{"formula": "tetragonal barium tungstate", "case": "Hf(W) defect, site fraction 1/8", "xc": "DFT-PBEsol", "net spin magnetization integrated over the cell [μ_B]": 2, "maximum local spin moment [μ_B]": 0.377}
{"formula": "K2Cu3Se4O12", "sg": "P-1", "case": "neutral Va(Se) defect (site 1 of 2), 42-atom host supercell", "xc": "DFT-PBEsol", "net spin magnetization integrated over the cell [μ_B]": 3.98, "maximum local spin moment [μ_B]": 0.608}
{"formula": "Cs2NiCl5", "sg": "I4mm", "case": "neutral Cs vacancy, 32-atom cell", "xc": "r²SCAN+rVV10", "net spin magnetization integrated over the cell [μ_B]": 3.004, "maximum local spin moment [μ_B]": 0.792}
{"formula": "Mg2GeSiO6", "sg": "P21/c", "case": "neutral Va(Si) defect, 40-atom host supercell", "xc": "DFT-r2SCAN", "net spin magnetization integrated over the cell [μ_B]": 4, "maximum local spin moment [μ_B]": 0.558}
{"formula": "Hf3ZrS5Te3", "sg": "Pm", "case": "neutral Va(S) defect (site 3 of 5), 24-atom host supercell", "xc": "BEEF-vdW", "remark": "doubtful: the moment doesn't fit the electron count, so bands are partly filled on this k-mesh", "net spin magnetization integrated over the cell [μ_B]": 1.331, "maximum local spin moment [μ_B]": 0.217}
{"formula": "Mg5CuO6", "sg": "C2/m", "case": "Ag substituting for Cu, 1 in 4", "xc": "HISS", "remark": "doubtful: a missing or small moment may come from starting with too little spin, or none", "net spin magnetization integrated over the cell [μ_B]": 2}
{"formula": "Hf3Ge3N8", "sg": "C2", "case": "Al substituting for Ge (site 1 of 2), 1 in 6", "xc": "DFT-r2SCAN", "net spin magnetization integrated over the cell [μ_B]": 1, "maximum local spin moment [μ_B]": 0.168}
{"formula": "Al4PAs3", "sg": "Pm", "case": "neutral P vacancy, 32-atom cell", "xc": "DD-RSH-CAM", "remark": "doubtful", "net spin magnetization integrated over the cell [μ_B]": 0.250, "maximum local spin moment [μ_B]": 0.027}